Calculated properties

- HfSiO4 in I41/amd, Zn on Hf's site, net spin 1 μB at charge +1 and 0 μB at charge 0: DD-r²SCAN (remark: the same atoms are lower as another defect) (0/1+) level relative to the valence band maximum 1.30 eV, (0/1+) level's depth below the conduction band minimum 7.28 eV
- interstitial O defect in the near-interface region of an amorphous HfO$_2$/monolayer WS$_2$ stack, 0.1 Å into the monolayer WS2 from interface 1, bonded to 1 S at charge 0, bonded to 1 H + 1 Hf at charge -2: HSE06+D3(BJ) (remark: one site in one model) total spin magnetisation in charge state 0 0.00 μ_B, O–S bond length, the shortest bond of the O atom, in charge state 0 1.499 Å, partial charge of the oxygen atom from intrinsic atomic orbitals, charge state 0 -0.89 e
- 4H-CSi in P6$_3$mc, no. 186, point defect Cd$_{Si}$, 4H polytype, charge 0, spin 1, on the hexagonal site of Si, about Cs symmetry, nucleus: C with 3 Si at 1.84 to 1.86 Å and 1 Cd at 2.20 Å, with the most spin, mean of 3 alike: hybrid DFT (HSE06) A(¹³C) principal value (smallest in magnitude) -0.38 MHz, principal ¹³C hyperfine coupling constant of intermediate magnitude -2.53 MHz, largest-magnitude principal value of the ¹³C hyperfine tensor 55.7 MHz, core polarisation term of the ¹³C isotropic HFCC -23.2 MHz
- W in Pm$\bar{3}$n, no. 223, A15-type, sheared along [010] on the (001) plane, remaining stresses relaxed to zero: DFT (r2SCAN) shear stress (true) at 21% applied shear strain 21.2 GPa, shear stress (true) at 24.5% applied shear strain 23.2 GPa, shear stress (true) at 28% applied shear strain 23.8 GPa, shear stress (true) at 31.5% applied shear strain 23.6 GPa, shear stress (true) at 35% applied shear strain 23.5 GPa, shear stress (true) at 38.5% applied shear strain 23.2 GPa